First-principles data

hydroxylated monoclinic HfO2(-111) with 2.3×10¹⁴ cm⁻² terminal and 2.3×10¹⁴ cm⁻² bridging OH groups, reaction O-Hf(NEtMe)3* + H2O → O-Hf(NEtMe)2(OH)* + HNEtMe (co-reactant's ligand exchange; following O-H* + Hf(NEtMe)4 → O-Hf(NEtMe)3* + HNEtMe; the grafted Hf is bonded to two O of the surface), A = 1.31 nm² per surface cell by r²SCAN+rVV10 → length of the new Hf-O bond in the product 1.94 Å
In2O3 (amorphous), O atom (of a hydroxyl; neighbours In at 2.20 Å (which has 6 O), In at 2.21 Å (5 O), In at 2.36 Å (5 O); H at 0.989 Å; 0.99 Å from the defect) at interstitial H (charge -1; as a hydroxyl; nearest metals In at 2.2 Å, In at 2.4 Å, In at 2.5 Å, In at 3.0 Å and In at 3.4 Å) by HSE06 on r²SCAN geometries (remark: such values missed their lab check; a learned potential made the glass; it may ionize in a larger cell; metals trap two of the electrons, and in HSE06 such forms are almost never as stable as charge +1) → quadrupole coupling C_Q of ¹⁷O -4.48 MHz, field-gradient asymmetry η 0.51
sixth transition state in the aqueous cleavage of the Si-N bond of Si(OSiH3)(NH2)2-NHSiH3 (a cluster model of silicon oxynitride) by water (helped by H3PO4), 3 further explicit waters, etchant at 1 mol/L, associative path; at this point: 2 H transfers by ωB97M-V/SMD//B3LYP-D4 → Si-N Wiberg bond order (bond to the leaving group) 0.62, intrinsic atomic orbital charge on the central Si 1.80 e, intrinsic atomic orbital charge on the leaving N -1.07 e
gas-phase reaction TeH(NEt2) → TeH + NEt2 by ωB97M(2)//PBE0-D3(BJ) (remark: not checked against measurements; spin-orbit coupling is treated only roughly) → bond dissociation enthalpy at 298 K 171.0 kJ/mol
the aqueous cleavage of the Ge-Si bond of GeH(OH)2-SiH3 (a cluster model of SiGe) by HF, 3 further explicit waters, etchant at 1 mol/L, associative path by r²SCAN-D4/SMD//B3LYP-D4 (remark: this method missed its lab check; ωB97M-V's barriers for Ge and SiGe are far above those from measured etch rates) → Gibbs energy barrier at 25 °C (largest rise from the reactants or any minimum reached first) 146.3 kJ/mol, log10 of the Eyring rate per bond in s⁻¹ (25 °C, 1 mol/L of etchant) -12.8
amorphous In-Ga-O with In:Ga = 1:1, O atom (bonded to 1 In and 2 Ga; 2.81 Å from the defect) at an O vacancy holding one H (charge -1; as H on metal; the missing O was bonded to 1 In and 2 Ga; nearest metals Ga at 1.9 Å, Ga at 2.1 Å, In at 2.2 Å, In at 3.5 Å and Ga at 3.7 Å) by HSE06 on r²SCAN geometries (remark: such values missed their lab check; a learned potential made the glass; metals trap two of the electrons, and in HSE06 such forms are almost never as stable as charge +1) → quadrupole coupling C_Q of ¹⁷O 5.28 MHz
the gas-phase dissociation Li(allyl) → Li + allyl by r²SCAN-D4//ωB97X-D3(BJ) (remark: not checked against measurements) → bond dissociation energy at 0 K 1.97 eV
gas-phase ion-pair formation e⁻ + SeCl(NMe2) → SeCl⁻ + NMe2⁺ + e⁻ by B2GP-PLYP-D3(BJ)//ωB97X-D3(BJ) (remark: not checked against measurements; a ground state's spin is unsure; the ion is taken intact, though it has a lower isomer) → thermochemical threshold energy at 0 K 8.79 eV
reactant complex of the gas-phase protolysis Pt(acac)2 + HCOOH → Pt(HCOO)(acac) + Hacac, singlet; Hacac: acetylacetone (enol), acac: acetylacetonate by PW6B95-D3(BJ)//ωB97X-D3(BJ) (remark: not checked against measurements) → enthalpy at 298 K relative to the separated reactants -34.2 kJ/mol
elementary step CH3C(CH2)O* + * → CH2C(CH2)O* + H* on Ru(10-15) by harmonic transition-state theory on RPBE//rev-vdW-DF2 → log10 of the forward rate constant in s⁻¹ (200 °C) 6.9, log10 of the forward rate constant in s⁻¹ (300 °C) 7.8, log10 of the forward rate constant in s⁻¹ (400 °C) 8.5, log10 of the backward rate constant in s⁻¹ (300 °C, per site at unit coverages) 7.1
clean (110)-oriented NiAl surface, Ga atom (in Cl2Ga; bonded to 2 Cl, and to 2 Ni of the surface) of reacted GaCl3 (split into Cl2Ga (on Al and Ni) and Cl (on Al and Ni)), surface coverage 1.08 nm⁻² by r²SCAN+rVV10 (remark: other products may be lower) → shortest bond length Ga-Cl 2.14 Å, longest bond length Ga-Cl 2.34 Å, shortest bond length Ga-Ni (to the surface) 2.25 Å, longest bond length Ga-Ni (to the surface) 2.78 Å, height above the adsorbate-free surface's top heavy atom 1.9 Å
monoclinic P21/c ZrO2 co-doped with Y (12.5%) and Mo (6.25%) on the cation sublattice, zero external stress, random alloy modelled by one Zr26Y4Mo2O64 SQS by LDA (remark: not checked against measurements) → shortest edge of the pseudocubic cell 5.105 Å, middle edge of the pseudocubic cell 5.201 Å, longest edge of the pseudocubic cell 5.236 Å
amorphous InGaZnO4 of low density (4.75 g/cm³), O atom (bonded to 1 In and 2 Ga; 3.73 Å from the defect) at interstitial H (charge -1; as a hydroxyl; nearest metals Zn at 2.5 Å, In at 2.6 Å, Zn at 2.6 Å, In at 3.0 Å and Zn at 3.0 Å) by r²SCAN (remark: not checked against measurements; a learned potential made the glass; it may ionize in a larger cell; metals trap two of the electrons, and in HSE06 such forms are almost never as stable as charge +1; without the cell's charged background, about 0.2 eV higher per unit of positive charge; with the core hole its sign may differ) → initial-state O 1s binding-energy shift (relative to its element's mean in the defect-free film) 0.34 eV, initial-state O 1s binding-energy shift (relative to the same atom without the defect) 0.00 eV
niobium disilicide (P6_222), V_Nb by PBEsol + transition-state theory with r²SCAN vibrations (remark: the same calculation in r2SCAN missed its lab check on diffusion in compounds; a lower path may exist) → log10 of the defect's own diffusion coefficient in cm²/s at 300 °C (along c) -42.1
amorphous In-Zn oxide (In:Zn = 1:2), O atom (bonded to 1 In and 3 Zn; 3.23 Å from the defect) at an O vacancy (charge 0; the missing O was bonded to 2 In and 2 Zn; nearest metals Zn at 1.7 Å, In at 1.8 Å, In at 2.1 Å, Zn at 2.9 Å and Zn at 3.5 Å) by r²SCAN (remark: not checked against measurements; a learned potential made the glass; it may ionize in a larger cell; with the core hole its sign may differ) → initial-state O 1s binding-energy shift (relative to its element's mean in the defect-free film) -0.06 eV, initial-state O 1s binding-energy shift (relative to the same atom without the defect) -0.15 eV
titanium trialuminide (I4/mmm), jump of one host Al atom into a neighboring Al vacancy, Al(2b) → Al(4d) jump, d = 2.87 Å, fractional displacement (0, -0.5, -0.25), D0_22 structure by LAK + a wind-force scattering model (remark: the same calculation in r2SCAN missed its lab check; the scattering model may not suit this case; its sign is often wrong in transition metals) → electron-wind coefficient K, the wind's effective charge times the resistivity (negative if pushed along the electron flow) (current along the jump) -273 μΩ cm